Simulation summary

Formula & Space group & Functional & Remark & Energy of mixing from La2Cu4P3 and La2Cu4As3 in the I-4m2 structure [meV/atom] \\
\hline
As$_2$Cu$_4$La$_2$P & C222$_1$, No. 20 & DFT-HSE06 & doubtful: it includes the strain energy of another functional's geometry & 14.81 \\